First-principles data

Calculations on the vacancy next to B at a substitutional site in diamond cubic Si (charge 0, spin 1/2, about Cs symmetry, nucleus: Si with 4 Si at 2.35 to 2.36 Å, 3.81 Å from the atom with the most spin, mean of 2 alike) with PBEsol on HSE06 geometries yield an integrated spin magnetization in the atom's Voronoi volume of 0.032 electrons. Calculations on a Mn substitutional on Si in 4H-SiC (P63mc, hexagonal) (4H polytype, charge 0, spin 3/2, on the hexagonal site of Si, about C3v symmetry, nucleus: Si with 4 C at 1.88 to 1.89 Å, 3.09 Å from the atom with the most spin, mean of 6 alike) with r2SCAN on HSE06 geometries (remark: may be spin-contaminated) yield an integrated spin magnetization in the atom's Voronoi volume of 0.012 electrons.